First-principles data

| Formula | Symmetry | System | Theory | Result |
|---|---|---|---|---|
| B2 CoFe | Pm-3m, no. 221 | Li dopant on a Fe site, 1 in 16 | r²SCAN | D(E) averaged from about 0.4 eV below to about 0.4 eV above E_F 0.287 states/eV per atom; spin polarisation of the electronic states near the Fermi level -3.42 %; total spin moment m_s of the cell 72.06 Bohr magnetons; maximum spin magnetic moment on a single atom 3.061 Bohr magnetons |
| Ca4Pt3Ag | R-3m | neutral Ca-on-Ag antisite, 32-atom cell | PBEsol | D(E) averaged from about 0.4 eV below to about 0.4 eV above E_F 0.366 states/eV per atom |
| SrCu3Si2 | P63/mmc, no. 194 | As dopant on a Si site, 1 in 12 | HISS | D(E) averaged from about 0.4 eV below to about 0.4 eV above E_F 0.315 states/eV per atom |
| IrCu2O5 | C2/c, no. 15 | N dopant on an O site (2-fold site), 1 in 30 | HSE06 | D(E) averaged from about 0.4 eV below to about 0.4 eV above E_F 0.345 states/eV per atom |
| ScNi2 | Fd-3m | - | vdW-DF-cx | D(E) averaged from about 0.4 eV below to about 0.4 eV above E_F 0.788 states/eV per atom |
| Sc4Ru3Pd | P4/mmm, no. 123 | neutral Ru vacancy defect (site 2 of 3), 32-atom cell | OFR2 | D(E) averaged from about 0.4 eV below to about 0.4 eV above E_F 0.509 states/eV per atom |
| rock-salt ZrN | Fm-3m | - | PBEsol | D(E) averaged from about 0.4 eV below to about 0.4 eV above E_F 0.309 states/eV per atom |
| WP2 | C2/m | Ag substituting for W, 16.7% Ag | HSE06 | D(E) averaged from about 0.4 eV below to about 0.4 eV above E_F 0.219 states/eV per atom |
| MgRuAs | Pnma, no. 62 | neutral antisite Mg on the Ru sublattice, 24-atom cell | r²SCAN | D(E) averaged from about 0.4 eV below to about 0.4 eV above E_F 0.390 states/eV per atom |
| UNi2P2 | I4/mmm, no. 139 | neutral antisite P on the Ni sublattice, 25-atom cell | optPBE-vdW | D(E) averaged from about 0.4 eV below to about 0.4 eV above E_F 1.464 states/eV per atom; total spin moment m_s of the cell 0.002 Bohr magnetons; maximum spin magnetic moment on a single atom 0.002 Bohr magnetons |
| Sn3Te2S2 | P-1, no. 2 | - | r²SCAN | D(E) averaged from about 0.4 eV below to about 0.4 eV above E_F 0.349 states/eV per atom |
| YScSe2 | P-3m1, no. 164 | neutral Se vacancy defect, 36-atom cell | r²SCAN+SOC | D(E) averaged from about 0.4 eV below to about 0.4 eV above E_F 0.638 states/eV per atom |